Within r2SCAN meta-GGA, MgCd2Ti3Ru3Ir3 (space group Imm2, No. 44) is found to have a mean Cd–neighbor distance (8 nearest neighbors) of 2.721 Å.

Mg2CdTi3Ru3Ir3 (space group Imm2, No. 44) was studied in r2SCAN meta-GGA, where its mean Cd–neighbor distance (8 nearest neighbors) equals 2.719 Å.